DFT results

According to HISS, interstitial O near the interface of amorphous Al2O3 on amorphous InGaZnO4 (0.8 Å into the amorphous InGaZnO4 from interface 1, bonded to 1 O at charge +2, bonded to 1 Al + 1 Ga + 1 Zn at charge -2) (remark: one site in one model; includes a wider rearrangement of the stack; the defect moves or rebonds away from this site; not converged with the cell's size; the same calculation in HSE06 missed its lab check) has a U_eff (q = 0) of 0.69 eV and a U_eff (q = -1) of -1.71 eV.
According to DFT-HSE06, interstitial O2 in a-InGaZnO4 (cooling rate 3 K/ps) (site bordering a void, molecular O2 with S = 1 for q = 0, O–In bond length 2.58 Å, other O without metal bonds) (remark: a learned potential made the glass; not checked against measurements, and a related check on crystals missed; one site in one model) has a correlation energy U including structural relaxation of 0.30 eV.
According to DD-PBE0, an interstitial O2 molecule in amorphous In-Ga-Zn oxide (In:Ga:Zn = 1:1:4) (at a site beside a void where it rests at charge 0 as a triplet O2 molecule, with O bonded to no metal, and O bonded to Zn at 2.38 Å) (remark: a learned potential made the glass; not checked against measurements, and a related check on crystals missed; one site in one model) has a correlation energy U including structural relaxation of 0.26 eV.
According to DFT-r2SCAN, near-interface O vacancy in Al2O3/Al0.25Ga0.75N(0001) (depth 4.8 Å in a-Al2O3 from interface 1 with the Ga face (0001) of Al0.25Ga0.75N, site with 3 Al neighbours) (remark: one site in one model; a nearby site is lower; a lower state of another sort isn't counted; not converged with the cell's size; a lower structure may be missing; the same calculation in HSE06 missed its lab check) has a U_eff (q = +1) of 0.76 eV.
According to DFT-HSE06, an O-O dimer formed by self-trapped holes (peroxide, defect charge +2) in an amorphous oxide with cation ratio In:Ga:Zn = 5:1:3 (on atoms within a few Å of an O site at the top of the valence band, originally bonded to Zn at 1.98 Å, Ga at 1.99 Å, Zn at 2.16 Å, In at 2.16 Å) (remark: a learned potential made the glass; not checked against measurements, and a related check on crystals missed; a single hole may be bound too weakly; one site in one model) has a correlation energy U including structural relaxation of -0.92 eV.
At the HISS level, interstitial O in amorphous In-Zn oxide (In:Zn = 1:3) (at a site where it rests at charge 0 as a peroxide ion, with O bonded to Zn at 1.99 Å, In at 2.20 Å, In at 2.52 Å, and O bonded to Zn at 1.95 Å, In at 2.14 Å) (remark: a learned potential made the glass; not checked against measurements, and a related check on crystals missed; a single hole may be bound too weakly; one site in one model) shows a correlation energy U including structural relaxation of -0.55 eV.
At the DFT-r2SCAN level, interstitial O in amorphous In-Zn oxide (In:Zn = 5:1) (at a site where it rests at charge 0 as a peroxide ion, with O bonded to In at 2.31 Å, In at 2.36 Å, In at 2.42 Å, and O bonded to Zn at 2.06 Å, In at 2.20 Å, In at 2.39 Å) (remark: a learned potential made the glass; not checked against measurements, and a related check on crystals missed; a single hole may be bound too weakly; one site in one model; a lower form of another sort isn't counted) shows a correlation energy U including structural relaxation of -0.70 eV.
According to DFT-HSE06, a single O2 molecule in an interstitial position in amorphous 1:1 Ga-Zn oxide (site bordering a void, geometry at charge 0: spin-triplet O2, one O without metal bonds, the other with d(O–Zn) = 2.39 Å) (remark: a learned potential made the glass; not checked against measurements, and a related check on crystals missed; one site in one model) has a correlation energy U including structural relaxation of 0.68 eV.
At the DD-PBE0 level, N on O's site in amorphous In-Ga oxide (In:Ga = 3:1) (at an O site originally bonded to Ga at 1.85 Å, In at 2.17 Å, In at 2.31 Å, In at 2.32 Å) (remark: a learned potential made the glass; not checked against measurements, and a related check on crystals missed; a single hole may be bound too weakly; one site in one model; includes a lasting rearrangement of the glass) shows a correlation energy U including structural relaxation of -0.21 eV.
According to DD-PBE0, a-In-Ga-Zn-O (In:Ga:Zn = 2:1:3) containing an O_i defect (at a site where it rests at charge 0 as a peroxide ion, with O bonded to Zn at 2.01 Å, Zn at 2.01 Å, Zn at 2.05 Å, and O bonded to Zn at 1.92 Å, In at 2.20 Å) (remark: a learned potential made the glass; not checked against measurements, and a related check on crystals missed; a single hole may be bound too weakly; one site in one model) has a correlation energy U including structural relaxation of -0.82 eV.
At the DD-PBE0 level, a-In-Ga-Zn-O (In:Ga:Zn = 3:1:1) containing an O_i defect (at a site where it rests at charge 0 as a peroxide ion, with O bonded to Zn at 2.00 Å, In at 2.19 Å, In at 2.21 Å, and O bonded to In at 2.33 Å, In at 2.42 Å, Zn at 2.50 Å, In at 2.55 Å) (remark: a learned potential made the glass; not checked against measurements, and a related check on crystals missed; a single hole may be bound too weakly; one site in one model) shows a correlation energy U including structural relaxation of -0.30 eV.
At the HSE06 (relaxed in HSE06) level, self-trapped holes (a peroxide at charge +2) in amorphous In-Zn oxide (In:Zn = 2:1) (on atoms within a few Å of an O site at the top of the valence band, originally bonded to Zn at 1.91 Å, Zn at 2.13 Å, In at 2.14 Å, In at 2.18 Å) (remark: a learned potential made the glass; not checked against measurements, and a related check on crystals missed; one site in one model; includes a lasting rearrangement of the glass) shows a correlation energy U including structural relaxation of -1.15 eV.
At the HISS level, O vacancy in the vicinity of the a-In3GaZn2O8/a-Al2O3 interface (distance to interface 1 = 6.8 Å, in a-In3GaZn2O8, nearest neighbors 1 × Ga, 1 × In, 2 × Zn) (remark: one site in one model; includes a wider rearrangement of the stack; not converged with the cell's size; an unsure charge correction; a lower structure may be missing; the same calculation in HSE06 missed its lab check) shows a U_eff (q = +1) of -0.67 eV.
At the DFT-HSE06 level, oxygen vacancy near the a-SiO2/a-InGaZnO4 interface (model 2) (interface 1, depth 6.6 Å into a-InGaZnO4, CN(Ga) = 3, CN(In) = 1) (remark: one site in one model; a nearby site is lower; a lower state of another sort isn't counted; a lower structure may be missing; this method missed its lab check) shows a U_eff (q = +1) of -0.57 eV.
According to HISS, an O vacancy near the interface of monoclinic HfO2(001) on amorphous SiO2 (6.2 Å into the amorphous SiO2 from interface 1, at a site bonded to 2 Si) (remark: one site in one model; includes a wider rearrangement of the stack; not converged with the cell's size; the same calculation in HSE06 missed its lab check) has a U_eff (q = +1) of -5.27 eV.
At the HSE06 (relaxed in HSE06) level, interstitial O in amorphous Ga-Zn oxide (Ga:Zn = 5:1) (at a site where it rests at charge 0 as a peroxide ion, with O bonded to Ga at 2.06 Å, Ga at 2.07 Å, and O bonded to Ga at 1.93 Å, Ga at 2.06 Å) (remark: a learned potential made the glass; not checked against measurements, and a related check on crystals missed; one site in one model) shows a correlation energy U including structural relaxation of -1.18 eV.
At the DFT-HSE06 level, O vacancy in the vicinity of the a-Al2O3/a-HfO2 interface (interface 2, depth 1.0 Å into a-Al2O3, CN(Al) = 2, CN(Hf) = 1) (remark: one site in one model; not converged with the cell's size; a lower structure may be missing; this method missed its lab check) shows a U_eff (q = +1) of -0.82 eV.
According to HISS, interstitial H near the interfaces of HfO2 over SiO2 on Si(001) (0.7 Å from interface 1 into the Si, upper Si(001)–SiO2 interface, q = +1: bonded to 2 Si, q = -1: bonded to 1 Si) (remark: one site in one model; the same calculation in HSE06 missed its lab check) has a U_eff (q = 0) of 0.06 eV.
According to DFT-HSE06, N_O in amorphous In-Ga oxide (In:Ga = 1:1) (fourfold oxygen site, bonds of 1.89, 1.92 and 2.20 Å to Ga and 2.16 Å to In before defect formation) (remark: a learned potential made the glass; not checked against measurements, and a related check on crystals missed; a single hole may be bound too weakly; one site in one model; includes a lasting rearrangement of the glass) has a correlation energy U including structural relaxation of -0.35 eV.
According to TASK, an N vacancy near the interface of SiO2 on GaN(1-100) (0.6 Å into the GaN from interface 2, at a site bonded to 3 Ga + 1 Si) (remark: one site in one model; the defect moves or rebonds away from this site; the same calculation in HSE06 missed its lab check) has a U_eff (q = 0) of 0.01 eV.
At the DFT-HSE06 level, self-trapped holes (a peroxide at charge +2) in amorphous Ga2O3 (on atoms within a few Å of an O site at the top of the valence band, originally bonded to Ga at 1.80 Å, Ga at 1.87 Å, Ga at 2.13 Å) (remark: a learned potential made the glass; not checked against measurements, and a related check on crystals missed; a single hole may be bound too weakly; one site in one model) shows a correlation energy U including structural relaxation of -1.03 eV.
At the DFT-r2SCAN level, N vacancy in the vicinity of the a-Si3N4/a-Al2O3 interface (interface 2, depth 0.2 Å into a-Si3N4, CN(Al) = 2, CN(Si) = 2) (remark: one site in one model; the same calculation in HSE06 missed its lab check) shows a U_eff (q = 0) of 0.69 eV.
At the DFT-HSE06 level, N_O in amorphous In-Zn oxide (In:Zn = 1:1) (O site, original bond lengths 1.93 Å (Zn) and 2.11, 2.13, 2.62 Å (In)) (remark: a learned potential made the glass; not checked against measurements, and a related check on crystals missed; a single hole may be bound too weakly; one site in one model) shows a correlation energy U including structural relaxation of 0.03 eV.
At the DFT-r2SCAN level, N on O's site in amorphous In-Ga-Zn oxide (In:Ga:Zn = 4:1:1) (at an O site originally bonded to Ga at 2.07 Å, In at 2.18 Å, In at 2.19 Å, In at 2.20 Å) (remark: a learned potential made the glass; not checked against measurements, and a related check on crystals missed; a single hole may be bound too weakly; one site in one model) shows a correlation energy U including structural relaxation of 0.51 eV.
At the HISS level, an As3≡Ga• dangling bond near the Al2O3/In0.5Ga0.5As(110) interface (d = 1.1 Å into In0.5Ga0.5As, measured from interface 1 (Al2O3 on the upper (110) face of In0.5Ga0.5As)) (remark: one site in one model; a charge may be bound only by the small cell; the same calculation in HSE06 failed its lab check on Si and SiC) shows a U_eff (q = 0) of -0.11 eV.
At the DFT-HSE06 level, interstitial C near the interfaces of SiO2 on 4H-SiC(0001) and (000-1) (interface 2, 4H-SiC (000-1) (C face)/amorphous SiO2, d = 0.9 Å into the SiO2, in the +1 charge state bonded to 2 O + 1 Si, in the -2 charge state to 2 O + 2 Si) (remark: one site in one model; includes a wider rearrangement of the stack; the defect moves or rebonds away from this site; its depth differs with its charge; this method missed its lab check) shows a U_eff (q = 0) of 3.71 eV.
According to DFT-HSE06, O interstitial near the amorphous HfO2/amorphous In3GaZn2O8 interface (1.0 Å into the amorphous HfO2 from interface 1, bonded to 1 In + 2 O at charge +2, bonded to 1 Hf + 1 In + 1 Zn at charge -2) (remark: one site in one model; this method missed its lab check) has a U_eff (q = +1) of 1.58 eV, a U_eff (q = 0) of 0.88 eV and a U_eff (q = -1) of -0.77 eV.
At the HISS level, an O-O dimer formed by self-trapped holes (peroxide, defect charge +2) in an amorphous oxide with cation ratio In:Ga:Zn = 10:1:1 (on atoms within a few Å of an O site at the top of the valence band, originally bonded to Ga at 1.90 Å, Zn at 2.07 Å, In at 2.20 Å, In at 2.27 Å) (remark: a learned potential made the glass; not checked against measurements, and a related check on crystals missed; a single hole may be bound too weakly; one site in one model) shows a correlation energy U including structural relaxation of -1.33 eV.
According to DD-PBE0, self-trapped holes (a peroxide at charge +2) in amorphous In-Ga-Zn oxide (In:Ga:Zn = 1:3:2) (on atoms within a few Å of an O site at the top of the valence band, originally bonded to Zn at 1.93 Å, Zn at 2.07 Å, In at 2.09 Å, Zn at 2.14 Å) (remark: a learned potential made the glass; not checked against measurements, and a related check on crystals missed; a single hole may be bound too weakly; one site in one model) has a correlation energy U including structural relaxation of -0.81 eV.
According to HSE06 (relaxed in HSE06), N_O in amorphous In-Ga oxide (In:Ga = 1:2) (3-fold O site, pre-defect distances 1.84/1.88 Å to Ga and 2.17 Å to In) (remark: a learned potential made the glass; not checked against measurements, and a related check on crystals missed; one site in one model; includes a lasting rearrangement of the glass) has a correlation energy U including structural relaxation of -0.20 eV.
At the HISS level, a Ga vacancy near the interface of Al2O3 on GaN(0001) (4.2 Å deep in GaN from interface 2, the N-polar (000-1) face of GaN in contact with Al2O3, 4-fold N coordinated) (remark: one site in one model; a broken-symmetry spin state; the same calculation in HSE06 missed its lab check) shows a U_eff (q = 0) of 0.54 eV.
According to DFT-HSE06, interstitial O2 in a-InGaZnO with In:Ga:Zn = 1:2:1 (site bordering a void, geometry at charge 0: spin-triplet O2, one O without metal bonds, the other with d(O–Zn) = 2.46 Å) (remark: a learned potential made the glass; not checked against measurements, and a related check on crystals missed; one site in one model) has a correlation energy U including structural relaxation of -0.06 eV.